tetragonal SnZrO$_{4}$ (P$\bar{4}$m2, no. 115) was studied in PBE, where its calculated electronic band gap equals 1.86 eV.